{"formula": "BiNiTe", "sg": "P3m1, no. 156", "case": "substitutional P impurity at the Bi site (P_Bi), 1 in 9", "xc": "DFT-r2SCAN", "DOS within ~0.4 eV of E_F [states/eV per atom]": 0.420}
{"formula": "Si2CN4", "sg": "Aea2", "case": "Ni substituting for Si, 25% Ni", "xc": "MS1", "remark": "doubtful: the moment doesn't fit the electron count, so bands are partly filled on this k-mesh", "net μ_spin per cell [Bohr magnetons]": 3.124, "highest spin moment of any atom [Bohr magnetons]": 1.772}
{"formula": "Re3Ta3S11Cl", "sg": "P1, no. 1", "case": "close pair", "xc": "HSE12s", "remark": "doubtful: the average over energy may be far from the value at the Fermi level itself, and can even change the other way", "DOS within ~0.4 eV of E_F [states/eV per atom]": 0.117}
{"formula": "ZrTe2", "sg": "R-3m, no. 166", "case": "2D slab, 4 layers", "xc": "HSE06+D3(BJ)", "calculated energy band gap [eV]": 0.00}
{"formula": "La3RhSe2", "sg": "I4/mmm", "case": "(110) surface, 12.1 Å film", "xc": "DFT-PBEsol", "workfunction [eV]": 2.77}
{"formula": "theta-CuAl2", "case": "substitutional Na impurity at the Al site (Na_Al), 3.12% Na", "xc": "DFT-PBEsol", "remark": "doubtful", "DOS within ~0.4 eV of E_F [states/eV per atom]": 0.361}
{"formula": "Ti4GaSiC2", "sg": "P-6m2", "xc": "MN15-L", "DOS within ~0.4 eV of E_F [states/eV per atom]": 0.338}
{"formula": "VMnTlCl6", "sg": "P312, no. 149", "xc": "SevenNet-0 (machine-learned potential)", "formation enthalpy [eV atom⁻¹]": -1.24}
{"formula": "Al12Mo2NbTi", "sg": "I4/mmm, no. 139", "case": "neutral interstitial N atom (N_i), 32-atom cell", "xc": "DFT (LDA)", "DOS within ~0.4 eV of E_F [states/eV per atom]": 0.345}
{"formula": "InAgTe2", "sg": "P-4m2, no. 115", "case": "neutral vacancy on the Te sublattice (V_Te), 32-atom cell, from the pure elements", "xc": "DFT (LDA)", "E_f [eV]": 2.18}
{"formula": "CuSc5Se2S6", "sg": "R3m, no. 160", "xc": "DFT-HSE06", "atomic volume [Å3/atom]": 22.0}
{"formula": "HgSnS2", "sg": "P-3m1, no. 164", "xc": "DFT (LDA)", "remark": "doubtful: it includes the strain energy of another functional's geometry", "formation enthalpy [eV atom⁻¹]": -0.29}
{"formula": "Cd3Mg2Se2Te3", "sg": "Imm2, no. 44", "case": "(100) slab, 4.5 Å film", "xc": "DFT (LDA)", "remark": "doubtful: it includes the strain energy of another functional's geometry", "surface formation energy [J/m2]": 0.40}
{"formula": "Al2GaN2As", "sg": "P1, no. 1", "case": "neutral interstitial Cu atom (Cu_i), 24-atom cell", "xc": "optB86b-vdW", "DOS within ~0.4 eV of E_F [states/eV per atom]": 0.122}
{"formula": "Nb2ZrK3O9", "sg": "P-3m1, no. 164", "xc": "DFT-PBEsol", "DOS within ~0.4 eV of E_F [states/eV per atom]": 0.390}
{"formula": "Sn3AuSb2", "sg": "I4/mmm, no. 139", "case": "substitutional In impurity at the Sn site (In_Sn) (next to 4 Au and 2 Sb), 1 in 15", "xc": "rMS-RPBEl", "DOS within ~0.4 eV of E_F [states/eV per atom]": 0.469}
{"formula": "GaInSc3N5", "sg": "R3m, no. 160", "xc": "DFT-r2SCAN", "calculated largest eigenvalue gap in the neighborhood of the Fermi level [eV]": 1.057, "calculated HOMO-LUMO gap [eV]": 1.057}
{"formula": "Al4Ga4Mg5", "sg": "I4/m, no. 87", "case": "(110) slab, 7.7 Å film", "xc": "DFT-r2SCAN", "surface formation energy [J/m2]": 0.90}
{"formula": "ZrClBr2", "sg": "Cmcm, no. 63", "xc": "r²SCAN+D3(BJ)", "remark": "doubtful: the cell's symmetry or starting geometry may have kept it from a lower structure", "DOS within ~0.4 eV of E_F [states/eV per atom]": 0.556}
{"formula": "Al2ZnSc2", "sg": "P4/mbm, no. 127", "case": "substitutional Ga impurity at the Al site (Ga_Al), 1 in 16", "xc": "OFR2", "DOS within ~0.4 eV of E_F [states/eV per atom]": 0.513}
{"formula": "Al2ZnBa", "sg": "R-3m, no. 166", "case": "(11-20) slab, 8.6 Å film", "xc": "r²SCAN+D3(BJ)-ATM", "calculated energy band gap [eV]": 0.00}
{"formula": "hexagonal Ta2N", "sg": "P-31m, no. 162", "case": "substitutional Bi impurity at the Ta site (Bi_Ta), 1 in 18", "xc": "PET-OMat-S (machine-learned potential)", "ΔE_sub [eV]": 5.03}
{"formula": "V2W2S7Se", "sg": "P1, no. 1", "case": "substitutional Ta impurity at the vanadium site (Ta_V) (site 1 of 2), 1 in 4", "xc": "SOGGA11", "DOS within ~0.4 eV of E_F [states/eV per atom]": 0.337, "degree of spin polarisation around E_F [%]": -13.57, "net μ_spin per cell [Bohr magnetons]": 2.836, "highest spin moment of any atom [Bohr magnetons]": 0.762}
{"formula": "MoNa3Cl6", "sg": "P-31c, no. 163", "case": "substitutional Nb impurity at the Mo site (Nb_Mo), 1 in 4", "xc": "DFT-PBEsol", "net μ_spin per cell [Bohr magnetons]": 11, "highest spin moment of any atom [Bohr magnetons]": 2.152}
{"formula": "RhFe4Zr5", "sg": "P4/mmm, no. 123", "xc": "DFT (LDA)", "magnetic moment per atom [μ_B/atom]": 0.09}
{"formula": "PbSe2", "sg": "I4/mcm, no. 140", "case": "substitutional Lu impurity at the Pb site (Lu_Pb), 1 in 8", "xc": "DFT-HSE06", "remark": "doubtful: it includes the strain energy of another functional's geometry", "ΔE_sub [eV]": -2.76}
{"formula": "KMoPO5Cl", "sg": "P4/nmm", "case": "Si substituting for P, 1 in 4", "xc": "DFT-HSE06", "ΔE_sub [eV]": -0.01}
{"formula": "GaRhIrCa2", "sg": "C2, no. 5", "xc": "DFT-HSE06", "DOS within ~0.4 eV of E_F [states/eV per atom]": 0.308}
{"formula": "RuO2", "sg": "P4_2/mnm, no. 136", "case": "substitutional Si impurity at the O site (Si_O), 1 in 16", "xc": "optB88-vdW", "DOS within ~0.4 eV of E_F [states/eV per atom]": 0.688}
{"formula": "InTi2N MAX phase", "case": "(10-10) slab, 10.6 Å film", "xc": "SevenNet-l3i5 (machine-learned potential)", "surface formation energy [J/m2]": 1.44}
{"formula": "HgZnMg2Se4", "sg": "Cm, no. 8", "xc": "MACE-MPA-0 (machine-learned potential)", "bulk modulus B [GPa]": 46}
{"formula": "SnNbTa", "sg": "I4mm, no. 107", "case": "(100) slab, 7.0 Å film", "xc": "DFT-r2SCAN", "surface formation energy [J/m2]": 2.27}